Au4Cu5Zn (C2/m) was studied in DFT-PBEsol, where its elastic Debye temperature equals 236.7 K.
Within DFT (LDA), the (010) facet of monoclinic CuSnBiTe3 (P21/m) (4.2 Å thick film) is found to have an electron affinity of 4.12 eV.
Within DFT-HSE06, Se substituting for Sb (site 1 of 8) in In3Ga4AlSb8 (Pm) (1 in 16) (remark: doubtful: it includes the strain energy of another functional's geometry) is found to have a substitution energy of 0.02 eV.
A freestanding sheet of trigonal LaH2I (P-3m1) (thickness 1 layer) was studied in HSE06+D3, where its theoretical band gap equals 3.07 eV.
Within DFT-HSE06, hexagonal Ru4Pt (P63/mmc) is found to have a theoretical band gap of 0.00 eV.
Within DFT-HSE06, the (11-20) surface of Ga4AlAs3Sb2 (R3m) (8.3 Å film) is found to have an ionization energy of 5.23 eV.
Within r²SCAN+D4, a Si dopant on a P site (site 3 of 4) in trigonal In2PAs (P3m1) (on 1 of 12 sublattice sites) (remark: doubtful) is found to have a net spin moment of the cell of 0.234 μB and a largest spin moment on one atom of 0.032 μB.
Within DFT-r2SCAN, monoclinic WO3 (P21/c) is found to have a theoretical widest gap near the Fermi level of 2.109 eV and a theoretical gap between filled and empty levels of 2.109 eV. Experiment gives it a band gap of 2.7 eV.
Within DFT-PBEsol, the (110) facet of cubic MgTaRuIr (F-43m) (15.4 Å thick film) is found to have a surface energy of 2.66 J/m2.
The (110) facet of tetragonal NbCuAl (I4mm) (16.2 Å thick film) was studied in DFT-r2SCAN, where its density of states within about 0.2 eV of the Fermi level equals 0.445 states/eV per atom.
The (101) facet of tetragonal W3RuIr2 (P4/mmm) (8.0 Å thick film) was studied in TM, where its work function equals 4.67 eV.
Within SevenNet-0 (machine-learned potential), Ge substituting for P (site 2 of 2) in GaAl6P4As3 (Imm2) (1 in 8) is found to have a substitution energy of 1.42 eV.